Calculated properties

MgZnGe$_{2}$O$_{6}$ in C2/c, No. 15
functional: SevenNet-l3i5 (machine-learned potential)
atomic volume: 11.6 Å3/atom